[DFT-LDA] AgMg2GaSe4 (space group Pmn21), +2.4% biaxial strain in the (010) plane: calculated energy band gap = 1.19 eV
[PET-OMat-S (machine-learned potential)] HfCoPtSi2 (space group Cmme): lowest ω_opt(Γ) (< 0 if imaginary) = 54.35 1/cm